formula & system & theory & remark & X-ray absorption onset E_onset at the O K edge (0.25 Mb criterion) [eV] & center of mass of the O K-edge XAS spectrum between 528 and 548 eV [eV] & location of the 1st of 3 maxima in the O K-edge absorption cross-section [eV] & position of the 2nd of 3 oxygen K-edge absorption peaks [eV] & energy position of peak 3 of 3 in the O K-edge absorption spectrum [eV] \\
\hline
InGaZnO4 (amorphous, low density, 5.24 g/cm³) & O atom (of a hydroxyl; neighbours Ga at 1.89 Å (which has 4 O), Zn at 2.02 Å (4 O); H at 0.973 Å; 0.97 Å from the defect) at interstitial H (charge +1; as a hydroxyl; nearest metals Ga at 2.4 Å, Zn at 2.5 Å, Ga at 2.7 Å, Ga at 3.4 Å and Zn at 3.5 Å), spectral broadening 1 eV, measured ZnO peak used as the energy calibration standard & LAK with a full core hole on r2SCAN geometries & such values missed their lab check; a learned potential made the glass & 533.40 & 539.19 & 536.3 & 538.2 & 545.6 \\